First-principles data

crystal & functional & remark & static dielectric constant ε0 \\
\hline
a-Al2O3-HfO2-La2O3 (molar ratio 39.7:52.9:7.4) & r²SCAN & a learned potential made the glass & 14.6 \\
a-Si0.38C0.27H0.35 (mass density 2.361 g cm⁻³) & r²SCAN & a learned potential made the glass & 9.39 \\
a-Si0.72Al0.28O1.47N0.26 & r²SCAN & a learned potential made the glass & 5.42 \\
amorphous Sb33Ge5Se62 & r²SCAN & a learned potential made the glass & 23.0 \\
a-Si0.95B0.05O1.09N0.59 & r²SCAN & a learned potential made the glass & 5.46 \\
a-Si0.66La0.34O1.45N0.26 & r²SCAN & a learned potential made the glass & 12.6 \\
a-SiO2-La2O3-CaO (molar ratio 78.4:13.6:8) & r²SCAN & a learned potential made the glass & 9.17 \\
a-SiO2-B2O3-Li2O (molar ratio 76.5:16:7.4) & r²SCAN & a learned potential made the glass & 4.60 \\
a-SiO2-Al2O3 (molar ratio 75.8:24.2) & r²SCAN & a learned potential made the glass & 5.02 \\
a-Ge50Te45S5 & r²SCAN & a learned potential made the glass & 29.8 \\
a-GeO2-Ga2O3-SnO2-WO3 (molar ratio 34.3:14.3:28.6:22.9) & r²SCAN & a learned potential made the glass & 9.70 \\
a-Al0.5Si0.5O0.88N0.58 & r²SCAN & a learned potential made the glass & 8.29 \\
amorphous Si40Al30Y30 oxide & r²SCAN & a learned potential made the glass & 9.67 \\
a-SiO2-B2O3 (molar ratio 92.5:7.5) & r²SCAN & a learned potential made the glass & 3.67 \\
a-SiO2-B2O3-Al2O3 (molar ratio 67.5:16.6:15.9) & r²SCAN & a learned potential made the glass & 4.46 \\
a-ZnO-Al2O3-In2O3 (molar ratio 81:15.5:3.6) & r²SCAN & a learned potential made the glass & 11.3 \\